{"formula": "silylated alpha-cristobalite SiO2 (101) surface, 2.4 O-SiMe3 and 2.4 OH per square nanometer", "case": "etch step (*O)Si(CH3)3 + HF(g) + HF(g) → (*O)SiF(CH3)2 + CH4(g) + HF(g) (HF replacing CH3, with a second HF as the proton's relay), 1.63 nm² surface cell", "xc": "HSE06-D3(BJ)//r2SCAN+rVV10", "remark": "not checked against measurements", "pre-reaction coadsorption energy of both molecules, negative when bound [eV]": -1.29, "energy change of reaction, separated reactants to products after desorption [eV]": -1.63, "reaction energy from the separated reactants to the separated products, at the best site found [eV]": -1.88, "reaction energy from the separated reactants to the adsorbed products, before desorption [eV]": -2.08}